Simulation summary

| Formula | Space group | System | Theory | Remark | Result |
|---|---|---|---|---|---|
| Mn2Fe2CoPd2Ni | Fmmm | - | BEEF-vdW | - | net magnetic moment 1.92 μB/atom |
| CdZnS2 | Cm | (010) surface, t_film = 7.9 Å | r2SCAN | - | surface energy 0.47 J/m2 |
| CaIr2Si | I41/amd | Ge substituting for Si, 1 in 8 | r2SCAN | - | density of states within about 0.4 eV of the Fermi level 0.432 states/eV per atom |
| SrCu2O3 | Cmmm | scandium at the strontium position (ScSr), site fraction 1/9 | r2SCAN+D3(BJ) | - | density of states within about 0.4 eV of the Fermi level 0.311 states/eV per atom |
| Ni4AuIn | F-43m | neutral nickel antisite on the indium site (NiIn), 24-atom simulation cell | optB88-vdW | not the ground state; doubtful | density of states within about 0.4 eV of the Fermi level 1.238 states/eV per atom |
| NaBi2 | Fd-3m | germanium at the bismuth position (GeBi), site fraction 1/16 | SevenNet-l3i5 (machine-learned potential) | - | substitution energy 0.15 eV |
| monoclinic TaTe2 | C2/m | titanium at the tantalum position (TiTa) (site 1 of 2), site fraction 1/9 | r2SCAN+D3(BJ) | - | substitution energy -0.86 eV |
| CaMg2Zn9 | C2/m | (100) surface, t_film = 8.5 Å | PET-MAD-S 1.6 (machine-learned potential) | - | surface energy 1.08 J/m2 |